Calculations on a C atom (bonded to 3 H and N) of intact adsorbed MeNH2 on a-HfO₂ functionalized with OH at 6.7 groups/nm² (θ = 0.84 nm⁻²) with r2SCAN+rVV10 (remark: one small patch, and a learned potential made the glass) yield a d(C–H) of 1.09 angstrom, a d(C–N) of 1.47 angstrom and a height above the topmost non-hydrogen atom of the adsorbate-free surface of -1.1 angstrom. With r2SCAN+rVV10, we obtain for a C atom (bonded to 3 H and Hf) of intact adsorbed Hf(MeCp)2Me(OMe) on a-SiO₂ (4.1 F/nm²) (θ = 0.69 nm⁻²) (remark: one small patch, and a learned potential made the glass; the surface is metastable, as it has a lower form; partly dissociated, with a bond stretched by over 18%) a d(C–H) of 1.09 angstrom, a d(C–Hf) of 2.27 angstrom and a height above the topmost non-hydrogen atom of the adsorbate-free surface of 2.4 angstrom. Calculations on a C atom (bonded to H, 2 C and Ru; C-C 1.43 to 1.44 Å, C-Ru 2.17 Å; one of 3 alike) of intact adsorbed Ru(EtCp)2 on clean Pd(111) (θ = 0.95 nm⁻²) with r2SCAN+rVV10 (remark: partly dissociated, with a bond stretched by over 18%) yield a d(C–H) of 1.08 angstrom and a height above the topmost non-hydrogen atom of the adsorbate-free surface of 3.1 angstrom. Calculations on a C atom (in C5H7O2, which has no bond to the surface; bonded to H and 2 C) of reacted acetylacetone (enol) (split into C5H7O2 (with no bond to the surface) and H (on N)) on β-Si₃N₄(101̄0) (4.5 NH₂/nm², 4.5 NH/nm²) (θ = 0.76 nm⁻²) with r2SCAN+rVV10 (remark: other products may be lower) yield a d(C–H) of 1.08 angstrom, a minimum C–C bond length of 1.41 angstrom, a largest bonded C–C distance of 1.42 angstrom and a height above the topmost non-hydrogen atom of the adsorbate-free surface of 1.5 angstrom. Calculations on a C atom (bonded to H and 2 C, and to 2 Ta of the surface; one of 5 alike) of intact adsorbed aniline on bare Ta(110) (coverage 0.81 per nm²) with r2SCAN+rVV10 yield a d(C–H) of 1.10 angstrom, a minimum C–C bond length of 1.42 angstrom, a largest bonded C–C distance of 1.45 angstrom, a distance from C to the nearest surface Ta atom of 2.35 angstrom, a d_max(C–Ta) to the surface of 2.62 angstrom and a height above the topmost non-hydrogen atom of the adsorbate-free surface of 2.1 angstrom. Calculations on a C atom (bonded to H and 2 C, and to La of the surface; one of 2 alike) of intact adsorbed aniline on La₂O₃(0001) (hexagonal phase, clean surface) (θ = 0.83 nm⁻²) with r2SCAN+rVV10 yield a d(C–H) of 1.09 angstrom, a bonded C–C distance of 1.39 angstrom, an adsorbate–surface C–La bond length of 3.16 angstrom and a height above the topmost non-hydrogen atom of the adsorbate-free surface of 2.4 angstrom.